DFT results

| Compound | Space group | System | Method | Result |
|---|---|---|---|---|
| tetragonal Cs4SrCaMg2Bi4 | #121 | - | PBEsol+D3 | hole effective mass (harmonic mean over directions) 0.733 mₑ |
| tetragonal BaSc4Al5 | #123 | - | DFT (r2SCAN) | density of states N(E) averaged over approximately EF ± 0.4 eV 0.556 states/eV per atom |
| hexagonal CaAu5 | #191 | gold-site nickel (Ni_Au) (8-fold site), on 1 of 30 sublattice sites | DFT (r2SCAN) | density of states N(E) averaged over approximately EF ± 0.4 eV 0.334 states/eV per atom |
| rhombohedral NiAgCu2 | #166 | (11-20) face, d_slab = 7.9 Å | DFT (PBEsol) | net magnetization 0.07 μ_B/atom |